[mBEEF] orthorhombic NiV2O6 [Amm2] (remark: doubtful): average electron effective mass = 2.21 m0
[HSE06@PBE] tetragonal ordered Ge0.5Si0.5O2(001) slab [P-421m], 11.2 Å slab: calculated smallest valence-to-conduction band gap at the same k-point = 2.928 eV
[r2SCAN] Heusler HfPd2Al [Fm-3m], (110) surface, 6.7 Å film: D(E) averaged from about 0.2 eV below to about 0.2 eV above EF = 0.410 states/eV per atom
[r2SCAN+rVV10] hexagonal graphite (C), S_C defect (site 1 of 2), 1 in every 48 substituted (remark: doubtful: the cell's symmetry or starting geometry may have kept it from a lower structure): a-axis lattice constant = 2.477 angstrom, cell length c = 6.659 angstrom, ⟨d⟩ from the doped site to its 3 NNs = 1.626 angstrom, relative change in volume per atom = 2.193 %